Calculated properties

anti-ReO3 Cu3N, Cu-site Cr, 1 in every 24 substituted; DFT (r2SCAN); unit cell dimension a 3.800 angstrom; mean dopant–neighbour distance over the 2 closest atoms 1.984 angstrom; volume change per atom 0.862 %